DFT results

Task: estimate the DFT (r2SCAN) result for an In atom (bonded to 6 O; to 5 O without the defect; 3.64 Å from the defect) at interstitial H (charge -1; as a hydroxyl; nearest metals Zn at 2.5 Å, Ga at 2.5 Å, In at 2.6 Å, In at 2.7 Å and Zn at 3.0 Å) in amorphous InGaZnO4 of low density (5.24 g/cm³) (remark: not checked against measurements; a learned potential made the glass; metals trap two of the electrons, and in HSE06 such forms are almost never as stable as charge +1; includes a lasting rearrangement of the glass; without the cell's charged background, about 0.2 eV higher per unit of positive charge; with the core hole its sign may differ).
Answer: initial-state In 1s binding-energy shift (relative to its element's mean in the defect-free film) -0.67 eV and initial-state In 1s binding-energy shift (relative to the same atom without the defect) 0.00 eV